Calculated properties

| compound | system | functional | remark | bond dissociation energy (BDE) at 0 K [eV] |
|---|---|---|---|---|
| gas-phase dissociation ZnEt(NEt2) → ZnEt + NEt2 | - | PBE0-D3(BJ)//ωB97X-D3(BJ) | not checked against measurements | 2.85 |
| gas-phase dissociation SnCl2(NMe2)2 → SnCl2(NMe2) + NMe2 | - | r2SCAN-D4//ωB97X-D3(BJ) | not checked against measurements | 1.72 |
| gas-phase dissociation IrCp(C4H6) → IrCp + 1,3-C4H6 | ligand: butadiene | r2SCAN-D4//ωB97X-D3(BJ) | not checked against measurements | 4.70 |
| gas-phase dissociation Ni(C2Me2)(CO)2 → Ni(C2Me2)(CO) + CO | C2Me2: 2-butyne | ωB97M-V//ωB97X-D3(BJ) | not checked against measurements | 1.51 |
| the gas-phase dissociation Mo(O)MeCl → MoMeCl + O | - | CCSD(T)//ωB97X-D3(BJ) | not checked against measurements; some of this molecule's thresholds have a large triples correction | 6.81 |
| gas-phase dissociation SeMeCl → SeCl + CH3 | - | r2SCAN-D4//ωB97X-D3(BJ) | not checked against measurements | 2.41 |
| the gas-phase dissociation SiEt2Cl2 → SiEt2Cl + Cl | - | ωB97M-V//ωB97X-D3(BJ) | not checked against measurements | 5.05 |
| gas-phase dissociation tBuNH2 → (CH3)2CNH2 + CH3 | parent molecule: tert-butylamine | r2SCAN-D4//ωB97X-D3(BJ) | not checked against measurements | 3.03 |
| gas-phase dissociation WO2(NEtMe)2 → WO2(NEtMe) + NEtMe | - | r2SCAN-D4//ωB97X-D3(BJ) | not checked against measurements | 3.70 |
| reaction H2S(g) → SH(g) + H(g) | - | r2SCAN-D4//ωB97X-D3(BJ) | not checked against measurements | 3.77 |
| reaction HfCl2(NH2)(g) → HfCl(NH2)(g) + Cl(g) | - | ωB97M-V//ωB97X-D3(BJ) | not checked against measurements; the spin-orbit correction may lower a closed shell slightly too much | 5.14 |
| gas-phase dissociation Fe(C4H6) → Fe + 1,3-C4H6 | ligand: butadiene | CCSD(T)//ωB97X-D3(BJ) | not checked against measurements | 0.92 |